Calculated properties

r2SCAN+rVV10 run on Ge(100)-(2×1), with one OH and one H on each dimer, and every OH on the same side of the row, band of the rock of CH3 bonded to N (the higher in wavenumber of 2 such; 3 modes per cell) at the reacting site after the step O-H* + Hf(NEtMe)4 → O-Hf(NEtMe)3* + HNEtMe, 1.3 nm² cell (remark: the product may have lower forms) finished: harmonic wavenumber of the lowest mode in the band = 1230 cm-1, ν̃_harm of the band's highest-wavenumber component = 1255 cm-1
harmonic transition-state theory on rev-vdW-DF2 run on the reaction CH2C(CH2)CH2O* + O* → CH2C(CH)CH2O* + OH* on Ru(10-15) (remark: this method missed its lab check on barriers) finished: log10 of the forward rate constant in site⁻¹ s⁻¹ at 200 °C and unit coverages = -2.5, log10 of the forward rate constant in site⁻¹ s⁻¹ at 300 °C and unit coverages = 0.2, log10 of the forward rate constant in site⁻¹ s⁻¹ at 400 °C and unit coverages = 2.1, lg(k_rev/s⁻¹) at 300 °C, site-normalised, unit coverages = 2.4
LAK + Landauer transport run on Cu substituting for Al at the Σ3 (111)[1-10] symmetric tilt grain boundary in CsCl-type RuAl, 3.24 solute atoms per nm² (remark: the same calculation in r2SCAN missed its lab check on pure metals' clean boundaries; may not be converged) finished: impurity-induced excess boundary resistance (resistance × area) = -0.23 fΩ m², Sharvin-corrected specific resistance = 1.30 fΩ m², average electron reflection coefficient = 64.4 %, area-normalized Landauer conductance = 0.4942 ×10¹⁵ S/m²
transition-state theory on HSE06-D3(BJ)//r2SCAN+rVV10 run on a-Al2O3 with an OH site density of 7.2 sites/nm², reaction C2H5S* + H* → EtSH at a full inhibitor layer of ethanethiol (bound by EtSH + OH* → C2H5S* + H2O; 4.5 per nm²), 1.11 nm² cell (remark: r2SCAN+rVV10 missed its lab check on layers' densities and losses; an unconfirmed saddle; one patch of a glass that a learned potential made; the slab has a lower form; with estimated vibrations) finished: log10(net TOF / s⁻¹) at 150 °C, without competing reactions = -3.7, log10(net TOF / s⁻¹) at 250 °C, without competing reactions = 0.3, log10(net TOF / s⁻¹) at 350 °C, without competing reactions = 3.0, log10(net TOF / s⁻¹) at 450 °C, without competing reactions = 4.9
ωB97M-V/C-PCM//B3LYP-D4 run on aqueous Ge(OH)3-OSiH3 + HF reaction (Ge–O cleavage, SiGe oxide cluster model), 3 further explicit waters, etchant at 1 mol/L, associative path (remark: this method missed its lab check) finished: ΔG‡(25 °C, largest rise from reactants or any earlier minimum) = 38.4 kJ/mol, log10 of the reaction rate per bond in 1/s from the Eyring equation at 25 °C with 1 M etchant = 6.1
CCSD(T)//ωB97X-D3(BJ) run on gaseous InMe2, name: dimethylindium (remark: not checked against measurements) finished: ionization energy without geometry relaxation = 6.79 eV, first adiabatic ionization energy = 5.85 eV, EA_v = 0.89 eV, adiabatic electron affinity Eea = 1.32 eV, anion VDE = 1.54 eV
r2SCAN+rVV10 run on Y,Ta-codoped polar orthorhombic ZrO2 (Pca2₁) with 3.12% Y and 3.12% Ta on the cation sites, stress-free, one quasi-random Zr30YTaO64 cell, single domain, axis 1 the long one and 3 along the polarization as counted from fluorite (remark: not checked against measurements) finished: elastic stiffness coefficient c11 (Voigt notation) = 369 GPa, elastic stiffness coefficient c22 (Voigt notation) = 385 GPa, elastic stiffness coefficient c33 (Voigt notation) = 370 GPa, elastic stiffness coefficient c23 (Voigt notation) = 125 GPa, elastic stiffness coefficient c13 (Voigt notation) = 108 GPa, elastic stiffness coefficient c12 (Voigt notation) = 144 GPa
r2SCAN + T-matrix and Boltzmann transport run on cubic diamond (C), B(C), neutral, 1 unpaired electron, 1e20 defects/cm³ (remark: this method missed its lab check; leaves out scattering by the defect's spin or reorientation; the change in the bonds probably reaches beyond the atoms calculated; rough, as its electronic state depends on the k-points; the force constants are rough; sensitive to a small gap between the defect's levels) finished: average defect scattering rate of 4 THz phonons from mass contrast alone = 0.00042 ns⁻¹, average defect scattering rate of 6 THz phonons from mass contrast alone = 0.0022 ns⁻¹, average defect scattering rate of 8 THz phonons from mass contrast alone = 0.0074 ns⁻¹, average defect scattering rate of 12 THz phonons from mass contrast alone = 0.044 ns⁻¹, average defect scattering rate of 16 THz phonons from mass contrast alone = 0.22 ns⁻¹, average defect scattering rate of 24 THz phonons from mass contrast alone = 0.98 ns⁻¹
DFT (r2SCAN) run on low quartz (SiO2), Cu(Si), net spin 4 μB at charge +1 and 3 μB at charge 0 (remark: the same atoms are lower as another defect; one charge would lose its carrier to a band; such energies were too low in their lab check) finished: vertical luminescence energy for conduction-band electron capture, initial defect charge +1 = 6.15 eV, vertical excitation energy from the VBM to the defect level, initial charge state +1 = 0.46 eV
HSE06 on r2SCAN geometries run on amorphous 3:2:1 indium-gallium-zinc oxide, Ga atom (neighbours O at 1.84, 1.84 and 1.86 Å; nearest metal In at 2.87 Å; 1.82 Å from the defect) with the most spin in its sphere at an O vacancy (charge +1; the missing O was bonded to 3 In and 1 Ga; nearest metals Ga at 1.8 Å, In at 2.3 Å, In at 2.6 Å, In at 2.7 Å and In at 3.7 Å) (remark: not checked against measurements; a learned potential made the glass; this method's Ga and In couplings were 30 to 70% too small in two measured radicals; the isotropic part lacks core polarization; this form is never the stable one in HSE06) finished: isotropic hyperfine parameter for ⁶⁹Ga = 1843 MHz, ⁶⁹Ga hyperfine tensor eigenvalue closest to zero = 1781 MHz, intermediate-magnitude principal component of the gallium-69 hyperfine interaction = 1782 MHz, principal value of A(⁶⁹Ga) with the largest magnitude = 1966 MHz
r2SCAN on r2SCAN+rVV10 geometries run on free-standing (101) slab of polar orthorhombic (Pca21) Hf0.5Zr0.5O2 with 8 cation layers, polar axis c, Hf and Zr in alternate planes, bare (remark: not checked against measurements; includes the effect of the field from its faces' net charge) finished: slab energy in excess of the bulk crystal divided by the total area of both surfaces = 1.951 J/m^2, E_rel (reference: bulk monoclinic P21/c) = 614.8 meV per cation
DFT (r2SCAN) run on Sn on Ga's site with added H near the interface of amorphous SiO2 on amorphous InGaZnO4 (model 2), 2.5 Å into the amorphous InGaZnO4 from interface 1 (remark: one site in one model; includes a wider rearrangement of the stack; not checked against measurements) finished: binding energy (positive if bound) relative to interstitial H 5.0 Å into the amorphous InGaZnO4, Fermi level at the VBM of amorphous InGaZnO4 = -0.18 eV, Eb (positive if bound) vs. interstitial H 5.0 Å into amorphous InGaZnO4, EF at mid-gap of amorphous InGaZnO4 = -0.18 eV, binding energy (positive if bound) relative to interstitial H 5.0 Å into the amorphous InGaZnO4, Fermi level at the CBM of amorphous InGaZnO4 = -0.18 eV
DFT (PBEsol) run on Mo (#229), kink in the [1-11]-directed step bounding the (110) terrace, unreconstructed, from the vicinal (15 10 -3) surface with kinks 9.9 Å apart and terraces 8.7 Å wide, mean over the Mo atoms with 12 neighbours within 3.25 Å finished: atomic shift from the bulk-truncated position perpendicular to the vicinal plane (positive toward the vacuum) = 0.04 Å, mean signed deviation of bond lengths from their bulk values = -0.4 %, εd − EF (occupied states only) = -2.53 eV
B2GP-PLYP-D3(BJ)//ωB97X-D3(BJ) run on gas-phase dissociative ionization e⁻ + ZrF4(NCMe) → ZrF3(NCMe)⁺ + F + 2 e⁻, NCMe: acetonitrile (remark: not checked against measurements) finished: thermodynamic threshold energy at 0 K = 12.29 eV
DFT (r2SCAN) run on amorphous InGaO_x (In/Ga = 3/1), O atom (bonded to 2 In and 1 Ga; 3.45 Å from the defect) at interstitial H (charge +1; as a hydroxyl; nearest metals Ga at 2.5 Å, In at 2.7 Å, Ga at 2.9 Å, Ga at 3.2 Å and In at 3.2 Å) (remark: not checked against measurements; a learned potential made the glass; without the cell's charged background, about 0.2 eV higher per unit of positive charge; with the core hole its sign may differ) finished: initial-state O 1s core-level binding energy shift relative to the O average in the defect-free film = -0.05 eV, O 1s BE shift (initial state only, same atom, defective minus pristine) = 0.15 eV
DFT (r2SCAN) run on Σ31 (51-60) twin boundary in WC-type TaN (remark: a lower structure may exist) finished: radius of the largest sphere that contains no nucleus = 2.23 Å